DFT results

Q: What does LDA give for Al$_{3}$MoRu$_{2}$ (P4/mmm)?
A: The near-Fermi-level density of states (DOS, window half-width ≈ 0.2 eV) is 0.620 states/eV per atom.

Q: What does r2SCAN-L give for TiCu$_{2}$Al (P6$_{3}$/mmc) (biaxially strained by +1.5% in the (0001) plane)?
A: The near-Fermi-level density of states (DOS, window half-width ≈ 0.2 eV) is 0.439 states/eV per atom, the E$_{strained}$ − E$_{unstrained}$ is 4.432 meV per atom and the average of the two in-plane principal stresses (tension taken as positive) is 4.466 GPa.